Computed values

| crystal | symmetry | functional | remark | result | observed |
|---|---|---|---|---|---|
| Ge4SSeTe2 | P2/m | PET-OMat-S (machine-learned potential) | - | shear modulus (Hill average) 30.62 GPa; Young's modulus (Hill average) 76.08 GPa; Poisson's ratio (Hill average) 0.242; longitudinal speed of sound in a polycrystal 4.002 km/s; transverse speed of sound in a polycrystal 2.333 km/s; elastic Debye temperature 266.3 K | - |
| zinc tin trioxide | R32 | SevenNet-0 (machine-learned potential) | - | shear modulus (Hill average) 40.39 GPa; Young's modulus (Hill average) 111.4 GPa; elastic constant C11 234.9 GPa; elastic constant C12 144.2 GPa; elastic constant C13 102.5 GPa; elastic constant C33 220.1 GPa | - |
| MgPbO2 | P4mm | MACE-MPA-0+D3(BJ) (machine-learned potential) | - | shear modulus (Hill average) 20.82 GPa; Young's modulus (Hill average) 54.30 GPa; elastic constant C11 125.2 GPa; elastic constant C12 92.03 GPa; elastic constant C13 20.16 GPa; elastic constant C33 33.05 GPa | - |
| NaLaZr2O6 | P4/mmm | MACE-MPA-0 (machine-learned potential) | - | shear modulus (Hill average) 69.29 GPa; Young's modulus (Hill average) 182.5 GPa; elastic constant C11 295.8 GPa; elastic constant C12 82.23 GPa; elastic constant C13 105.8 GPa; elastic constant C33 322.4 GPa | - |
| Pb2ScTaO6 | Amm2 | SevenNet-0 (machine-learned potential) | - | shear modulus (Hill average) 41.71 GPa; Young's modulus (Hill average) 110.0 GPa | - |
| Fe2CoPd2Ni | Amm2 | PET-OMat-S (machine-learned potential) | - | shear modulus (Hill average) 73.57 GPa; Young's modulus (Hill average) 190.6 GPa; Poisson's ratio (Hill average) 0.295; longitudinal speed of sound in a polycrystal 5.146 km/s; transverse speed of sound in a polycrystal 2.774 km/s; elastic Debye temperature 394.1 K | - |
| Ga3Al3As5Sb | P3m1 | PET-OMat-S (machine-learned potential) | - | shear modulus (Hill average) 37.89 GPa; Young's modulus (Hill average) 94.06 GPa; elastic constant C11 117.4 GPa; elastic constant C12 36.13 GPa; elastic constant C13 28.34 GPa; elastic constant C33 125.2 GPa | - |
| ordered GaAs0.8Sb0.2 | Cm | MACE-MPA-0 (machine-learned potential) | - | shear modulus (Hill average) 29.27 GPa; Young's modulus (Hill average) 74.89 GPa; Poisson's ratio (Hill average) 0.280; Vickers hardness (empirical estimate) 4.419 GPa; longitudinal speed of sound in a polycrystal 4.306 km/s; transverse speed of sound in a polycrystal 2.382 km/s | - |
| 2H-tungsten(IV) telluride | - | rev-vdW-DF2 | - | shear modulus (Hill average) 33.20 GPa; Young's modulus (Hill average) 78.19 GPa; elastic constant C11 133.9 GPa; elastic constant C12 25.87 GPa; elastic constant C13 11.71 GPa | WTe2 (Pmn21): Young's modulus = 149.1 GPa (monolayer) |
| TiBiO3 | R-3 | PBE+D3(BJ) | - | shear modulus (Hill average) 25.58 GPa; Young's modulus (Hill average) 60.42 GPa; elastic constant C11 78.87 GPa; elastic constant C12 32.83 GPa; elastic constant C13 3.14 GPa | - |
| Ba2TiFeO6 | P4/mmm | PET-OMat-S (machine-learned potential) | - | shear modulus (Hill average) 86.69 GPa; Young's modulus (Hill average) 212.4 GPa; elastic constant C11 234.9 GPa; elastic constant C12 83.79 GPa; elastic constant C13 82.71 GPa; elastic constant C33 196.1 GPa | - |
| SiGe | P63/mmc | PET-MAD-S 1.6 (machine-learned potential) | - | shear modulus (Hill average) 32.68 GPa; Young's modulus (Hill average) 86.80 GPa; energy relative to the P63mc structure 470.1 meV/atom | - |
| Ga2AlN2P | P3m1 | PET-MAD-S 1.6 (machine-learned potential) | - | shear modulus (Hill average) 72.04 GPa; Young's modulus (Hill average) 185.2 GPa; elastic constant C11 229.3 GPa; elastic constant C12 90.30 GPa; elastic constant C13 94.78 GPa; elastic constant C33 282.2 GPa | - |
| AgNiPI | R3m | PET-OMat-S (machine-learned potential) | - | shear modulus (Hill average) 8.77 GPa; Young's modulus (Hill average) 25.10 GPa; elastic constant C11 75.34 GPa; elastic constant C12 44.11 GPa; elastic constant C13 46.79 GPa; elastic constant C33 131.5 GPa | - |
| ordered Cd0.75Hg0.25Se | P-43m | Stillinger-Weber (force field) | - | shear modulus (Hill average) 27.80 GPa; Young's modulus (Hill average) 71.01 GPa; elastic constant C11 82.73 GPa; elastic constant C12 38.21 GPa; elastic constant C44 32.26 GPa; Poisson's ratio (Hill average) 0.277 | - |
| Sn3GeSi2N8 | Pm | SevenNet-0 (machine-learned potential) | - | shear modulus (Hill average) 44.16 GPa; Young's modulus (Hill average) 117.6 GPa; Poisson's ratio (Hill average) 0.332; Vickers hardness (empirical estimate) 6.668 GPa; longitudinal speed of sound in a polycrystal 5.900 km/s; transverse speed of sound in a polycrystal 2.961 km/s | - |
| Ba2PSbO6 | Fm-3m | GGA-PBEsol | - | shear modulus (Hill average) 77.10 GPa; Young's modulus (Hill average) 198.1 GPa; Poisson's ratio (Hill average) 0.285; longitudinal speed of sound in a polycrystal 6.215 km/s; transverse speed of sound in a polycrystal 3.409 km/s | - |
| Fe3Co2Ni | Cmmm | PET-OMat-S (machine-learned potential) | - | shear modulus (Hill average) 56.49 GPa; Young's modulus (Hill average) 152.7 GPa | - |
| HfV3O8 | Pm | SevenNet-l3i5 (machine-learned potential) | - | shear modulus (Hill average) 21.03 GPa; Young's modulus (Hill average) 55.01 GPa | - |
| AgCu5Al2 | R-3m | PET-OMat-S (machine-learned potential) | - | shear modulus (Hill average) 30.77 GPa; Young's modulus (Hill average) 85.31 GPa; elastic constant C11 212.1 GPa; elastic constant C12 91.89 GPa; elastic constant C13 74.14 GPa; elastic constant C33 218.5 GPa | - |
| CsH2SbO4 | P2_1 | MACE-MPA-0 (machine-learned potential) | - | shear modulus (Hill average) 7.40 GPa; Young's modulus (Hill average) 19.37 GPa; Poisson's ratio (Hill average) 0.310; longitudinal speed of sound in a polycrystal 2.747 km/s; transverse speed of sound in a polycrystal 1.442 km/s; elastic Debye temperature 180.8 K | - |
| CoPtCu2 | P4mm | EAM (force field) | - | shear modulus (Hill average) 50.77 GPa; Young's modulus (Hill average) 136.8 GPa; elastic constant C11 223.7 GPa; elastic constant C12 91.90 GPa; elastic constant C13 134.1 GPa; elastic constant C33 178.8 GPa | - |
| Pb2SnTiO6 | Pmm2 | SevenNet-l3i5 (machine-learned potential) | - | shear modulus (Hill average) 25.06 GPa; Young's modulus (Hill average) 66.37 GPa; Poisson's ratio (Hill average) 0.324; longitudinal speed of sound in a polycrystal 3.578 km/s; transverse speed of sound in a polycrystal 1.825 km/s; elastic Debye temperature 247.2 K | - |
| TiMoAl2 | Amm2 | EAM (force field) | - | shear modulus (Hill average) 24.20 GPa; Young's modulus (Hill average) 65.33 GPa | - |
| InAl5N5P | P3m1 | MACE-MPA-0 (machine-learned potential) | - | shear modulus (Hill average) 61.02 GPa; Young's modulus (Hill average) 161.1 GPa; elastic constant C11 240.6 GPa; elastic constant C12 96.48 GPa; elastic constant C13 101.4 GPa; elastic constant C33 262.2 GPa | - |
| CdCo4O5 | Cm | PET-OMat-S (machine-learned potential) | - | shear modulus (Hill average) 28.14 GPa; Young's modulus (Hill average) 78.18 GPa | - |
| AgNi2Sn | Pmm2 | MACE-MPA-0 (machine-learned potential) | - | shear modulus (Hill average) 32.72 GPa; Young's modulus (Hill average) 89.88 GPa; Poisson's ratio (Hill average) 0.373; longitudinal speed of sound in a polycrystal 4.119 km/s; transverse speed of sound in a polycrystal 1.852 km/s; elastic Debye temperature 252.4 K | - |
| Ca3GeAs | Pm-3m | SevenNet-0 (machine-learned potential) | - | shear modulus (Hill average) 15.23 GPa; Young's modulus (Hill average) 39.34 GPa; elastic constant C11 77.60 GPa; elastic constant C12 8.27 GPa; elastic constant C44 8.13 GPa; Poisson's ratio (Hill average) 0.291 | - |
| PtCu2Al | R-3m | EAM (force field) | doubtful: it relaxed to a cell whose proportions differ from the given one's by over 8% | shear modulus (Hill average) 35.48 GPa; Young's modulus (Hill average) 96.38 GPa; elastic constant C11 185.1 GPa; elastic constant C12 97.47 GPa; elastic constant C13 68.01 GPa; elastic constant C33 185.9 GPa | - |
| fluorite titanium(IV) oxide | Fm-3m | PET-OMat-S (machine-learned potential) | - | shear modulus (Hill average) 73.27 GPa; Young's modulus (Hill average) 199.8 GPa; elastic constant C11 574.5 GPa; elastic constant C12 78.48 GPa; elastic constant C44 21.77 GPa | TiO2 (phase not stated): shear modulus = 113 GPa (polycrystal, 298 K); TiO2 (rutile, P42/mnm): Young's modulus = 283 GPa (ceramic) |
| PbGeSi4N8 | I-4 | PET-OMat-S (machine-learned potential) | - | shear modulus (Hill average) 110.0 GPa; Young's modulus (Hill average) 279.6 GPa; elastic constant C11 315.3 GPa; elastic constant C12 136.9 GPa; elastic constant C13 159.9 GPa; elastic constant C33 284.7 GPa | - |
| rock-salt lanthanum monoarsenide | Fm-3m | LDA | - | shear modulus (Hill average) 44.04 GPa; Young's modulus (Hill average) 110.7 GPa; elastic constant C11 181.2 GPa; elastic constant C12 23.07 GPa; elastic constant C44 29.12 GPa | - |